DFT results

Task: estimate the GGA-PBEsol result for cubic V3Si.
Answer: density 5.985 g/cc, average nearest-neighbor distance ⟨dNN⟩ 2.392 Å, unit-cell edge length a 4.648 Å and average V-site bond length (14 nearest neighbors) 2.701 Å
Measurements on it find a density of 5.69 g/cm³ (Cr3Si type) and a = 4.712 Å.